Calculated properties

r2SCAN+rVV10 gives Cu3NbTe2Se2 (space group Cmm2) a F_vib including zero-point energy at 50 K of 27 meV per atom, a F_vib including zero-point energy at 100 K of 22 meV per atom, a F_vib including zero-point energy at 200 K of 0.0 meV per atom, a F_vib including zero-point energy at 298 K of -33 meV per atom, a F_vib including zero-point energy at 600 K of -179 meV per atom and a F_vib including zero-point energy at 1000 K of -431 meV per atom.